Calculated properties

According to DD-r2SCAN, Y on Zr's site next to Y on Zr's site in monoclinic ZrO2 (P21/c) (in its lowest form at each charge) (remark: not checked against measurements) has a lowest principal value of the elastic dipole (positive if it expands the crystal) (charge 0) of 7.6 eV, a middle principal value of the elastic dipole (positive if it expands the crystal) (charge 0) of 18.4 eV and a highest principal value of the elastic dipole (positive if it expands the crystal) (charge 0) of 25.1 eV.
According to HSE06 (partly with r2SCAN force constants) + T-matrix and Boltzmann transport, a Pb substitutional on Si in β-Si3N4 (P63/m) (charge state 0, defect concentration 1×10²⁰ cm⁻³, orientational average) (remark: the same calculation in r2SCAN missed its lab check; this method makes the pure crystal's conductivity far too high) has an added thermal resistivity at 300 K of 14 m K/kW.